DFT results

| formula | system | functional | remark | result |
|---|---|---|---|---|
| V_O defect in the interface region of a-ZrO<sub>2</sub> on a-Al<sub>2</sub>O<sub>3</sub> | z = 5.2 Å into amorphous Al<sub>2</sub>O<sub>3</sub>, with z = 0 at interface 1 | TASK | one site in one model; a metastable level in HSE06; the same calculation in HSE06 missed its lab check | E(+1/0) − E<sub>V</sub>, with E<sub>V</sub> of amorphous ZrO<sub>2</sub> 2.30 eV |
| V_O with added N near the a-ZrO<sub>2</sub>/a-SiO<sub>2</sub> interface | z = 0.3 Å into amorphous ZrO<sub>2</sub>, with z = 0 at interface 1 | TASK | one site in one model; a metastable level in HSE06; the same calculation in HSE06 missed its lab check | E(+1/0) − E<sub>V</sub>, with E<sub>V</sub> of amorphous ZrO<sub>2</sub> 1.03 eV; E(0/-1) − E<sub>V</sub>, with E<sub>V</sub> of amorphous ZrO<sub>2</sub> 1.02 eV |